Calculated properties

Compound	Case	Method	Remark	Result
AlN(10-10), with one F on each top Al and one H on each top N	etch step *Al + *NH + HCl(g) + H2O(g) → *Al-Cl + *NH-H + H2O(g) (HCl splitting its H-Cl bond over Al and NH, with H2O as the proton's relay), 0.93 nm² cell	r²SCAN+rVV10	-	Al-Cl distance at the transition state (a bond that the reaction forms) 2.29 Å; O-H distance at the transition state (a bond that the reaction forms) 0.97 Å; N-H distance at the transition state (a bond that the reaction forms) 1.05 Å; scissile Cl–H bond length in the transition structure 2.57 Å; scissile O–H bond length in the transition structure 1.79 Å
RuAl(110) with 4.0 Cl per nm² on its terrace	etch step *AlCl + *Cl → AlCl2(g) (the Al is an adatom, and takes Cl from the terrace), 1.00 nm² cell	r²SCAN+rVV10	r2SCAN+rVV10's magnetism here may be an artefact	r(Al-Cl) at the TS, bond formed 2.54 Å; Al-Cl separation at the saddle point (bond broken in the reaction) 2.76 Å; Ru-Cl separation at the saddle point (bond broken in the reaction) 3.14 Å; minimum possible magnitude of the TS imaginary frequency 109 cm-1